First-principles data

alpha-Al2O3 (R-3c), N on O's site, charge +2, spin 1/2, about C1 symmetry, nucleus: O with 4 Al at 1.88 to 2.08 Å, 2.52 Å from the atom with the most spin; PBEsol on HSE06 geometries; isotropic ¹⁷O hyperfine coupling a: -4.64 MHz; axial ¹⁷O hyperfine coupling b (A∥ = a + 2b): -8.98 MHz; quadrupole coupling eQVzz/h of ¹⁷O: 2.15 MHz; net spin on the atom (in its Voronoi cell): 0.055 electrons
wurtzite GaN with Mg on 2.08% of the cation sites and O on 2.08% of the anion sites, zero external stress, random alloy modelled by one Ga47MgN47O SQS, no domain walls; DFT-r2SCAN (remark: the same calculation in r2SCAN+rVV10 missed its lab check); piezoelectric constant d33: 2.6 pm/V; piezoelectric constant d31: -1.4 pm/V; piezoelectric constant d15: -3.0 pm/V; piezoelectric constant d33,f of a clamped film (along c): 1.93 pm/V
dissociation of adsorbed MoO(C2H5)Cl2 into adsorbed MoO(C2H4)Cl2 and H on Mo(110); RPBE//rev-vdW-DF2; activation barrier from the adsorbed reactant: 0.75 eV
Si–O bond rupture in Si(OH)3-OH on reaction with HF in aqueous medium, extra explicit waters: 2, etchant: 1 M, mechanism: associative; ωB97M-V/C-PCM//B3LYP-D4 (remark: this method missed its lab check); Gibbs energy of the reactant complex relative to the separated reactants (25 °C): 25.5 kJ/mol; Gibbs energy of the first transition state relative to the separated reactants (Si-F forms and 2 H transfers, 25 °C): 77.1 kJ/mol; Gibbs energy of the first intermediate relative to the separated reactants (adduct, 25 °C): 63.8 kJ/mol; Gibbs energy of the second intermediate relative to the separated reactants (adduct, 25 °C): 25.4 kJ/mol; Gibbs energy of the third transition state relative to the separated reactants (Si-O breaks, 25 °C): 26.7 kJ/mol; Gibbs energy of the product complex relative to the separated reactants (25 °C): -2.7 kJ/mol
reaction Co(Me-amd)2* → Co(CH3NC(CH3)NCH2)(Me-amd)* + H* on Co/Si-terminated CoSi(100) precovered with 6.4 Cl per nm², 1.56 nm² cell, Me-amd: N,N'-dimethylacetamidinate; harmonic transition-state theory on RPBE//rev-vdW-DF2 (remark: may be too fast, as any rise to the separated fragments isn't counted); log10 of the reaction probability per collision from the gas (300 °C, if the layer doesn't block it): -35.1
Mg-doped wurtzite ZnO with Mg on 50% of cation sites, (0001) film, ε_xx = ε_yy = 0%, single SQS cell (Zn24Mg24O48); r2SCAN+rVV10; mean Born effective charge of Zn (perpendicular to c): 1.98 e; mean Born effective charge of Zn (along c): 2.02 e; mean Born effective charge of Mg (perpendicular to c): 1.87 e; mean Born effective charge of Mg (along c): 1.95 e; mean Born effective charge of O (perpendicular to c): -1.92 e; mean Born effective charge of O (along c): -1.99 e
GaN with the flat-layer hexagonal structure, held unbuckled, lattice-matched in plane to wurtzite (0001), biaxially strained by +2%; DFT-PBEsol (remark: not checked against measurements); energy relative to the wurtzite film: 464.2 meV per formula unit
product complex of the gas-phase reaction MoCl5 + Si(OH)(NH2)3 → Mo(OSi(NH2)3)Cl4 + HCl, doublet; second reactant: a molecular model of a silanol on nitride; surface modeled: silicon nitride; ωB97X-D3(BJ); Mo-Cl distance (bond that the reaction breaks): 4.63 Å; Mo-Cl Mayer bond order (bond that the reaction breaks): 0.00; H-O distance (bond that the reaction breaks): 2.97 Å; H-O Mayer bond order (bond that the reaction breaks): 0.00; Mo-O distance (bond that the reaction forms): 1.82 Å; Mo-O Mayer bond order (bond that the reaction forms): 1.14
diamond cubic Si (Fd-3m), B on Si's site next to interstitial H, in its lowest form at each charge; DFT-r2SCAN; relaxation volume (charge 0): -6.9 Å³; slope of the formation energy with tensile biaxial strain in the (001) plane (charge 0): 53 meV/%; slope of the formation energy with tensile strain under uniaxial stress along [110] (charge 0, minimum over orientations): 4 meV/%; slope of the formation energy with tensile strain under uniaxial stress along [110] (charge 0, maximum over orientations): 46 meV/%
gas-phase reaction Hf(CH3O)(MeCp)2(CH3) + SiH3NHSiH3 → Hf(N(SiH3)2)(CH3O)(MeCp)(CH3) + MeCpH, second reactant: a molecular model of an imide bridge; surface modeled: silicon nitride; MeCpH: 1-methylcyclopentadiene; ωB97M-V//ωB97X-D3(BJ); Eckart tunneling factor at the highest transition state (100 °C): 3.1; Eckart tunneling factor at the highest transition state (200 °C): 1.9; Eckart tunneling factor at the highest transition state (300 °C): 1.5; Eckart tunneling factor at the highest transition state (400 °C): 1.4
amorphous MoO3 with an OH density of 4.1 nm⁻², as a model of native Mo oxide, reaction MoOCl4 → MoOCl3* + Cl*, A = 1.46 nm², P = 10 Pa; transition-state theory on ωB97M-V//r2SCAN+rVV10 (remark: r2SCAN+rVV10 missed its lab check on sticking probabilities; from a constrained structure, not a true saddle; one patch of a glass that a learned potential made; the product can fall back, so it assumes a further step that takes 1 s; with estimated vibrations); log10 of the net rate per site in s⁻¹, ignoring competing reactions (150 °C): -4.6; log10 of the net rate per site in s⁻¹, ignoring competing reactions (250 °C): -6.4; log10 of the net rate per site in s⁻¹, ignoring competing reactions (350 °C): -7.5; log10 of the net rate per site in s⁻¹, ignoring competing reactions (450 °C): -8.4
gas-phase dissociative electron attachment e⁻ + BMe3 → BMe2 + CH3⁻; r2SCAN-D4//ωB97X-D3(BJ) (remark: not checked against measurements); thermochemical threshold energy at 0 K: 4.20 eV